formula  system  functional  remark  electronic adsorption energy ΔE$_{ads}$, exothermic negative [eV]
Si(nPr)Cl3 adsorbed on α-cristobalite SiO2(101) with 2.4 OSiMe3 and 2.4 OH per nm²  coverage 0.61 × 10¹⁴ cm⁻², molecular state  HSE06-D3//r²SCAN+rVV10  not checked against measurements; one of several forms of this termination  -0.64